Simulation summary

otherwise H-saturated Si(001)(2×1), reaction Ge2H6(g) → Ge2H5* + H* (dissociative adsorption) at the two atoms of one dimer (bare Si and bare Si), 2.36 nm² cell by r2SCAN+rVV10 => zero-point vibrational energy (ZPVE) correction to the barrier height, measured from the adsorbed state -0.02 eV, ΔZPE of the transition state relative to the separated reactants -0.01 eV, ZPE shift of the initial-state adsorption energy (before reaction) 0.02 eV, zero-point energy correction to the reaction energy from the separated reactants to the product 0.05 eV
OH-terminated α-cristobalite SiO2(101), 4.9 single SiOH/nm², reaction O-HfCl3* + OH → O-HfCl2(OH)* + Cl (ligand's substitution by a radical; following O-H* + HfCl4 → O-HfCl3* + HCl; the grafted Hf is bonded to one O and one OH of the surface), 1.63 nm² cell by r2SCAN+rVV10 (remark: an electron probably moves on adsorption; the saddle may be that of another motion; the surface has already gained unpaired spins) => zero-point vibrational energy (ZPVE) correction to the barrier height, measured from the adsorbed state 0.01 eV
2×1-reconstructed Si(001) with rebonded SB steps, otherwise H-terminated, reaction CH3* + H* → CH4(g) (recombinative desorption) at two neighbouring rebonded atoms at a step's foot (Ge-CH3 and Ge-H), 4.73 nm² cell by r2SCAN+rVV10 => E_ZPE(TS) − E_ZPE(initial state) -0.10 eV